pristine Ge(100) in the p(2×2) buckled-dimer reconstruction after an uptake of 3.1 HF nm⁻², recoil ejection of H from the surface, kick along the outward normal to the H atom, which has 1 H-Ge bond to the surface and lies 0.12 Å below the highest atom, 1.28 nm² cell at 0 K
functional: r2SCAN meta-GGA
d(H–Ge) for the bond to the surface before the kick: 1.54 Å
Bader charge on the kicked H atom before the kick: -0.23 e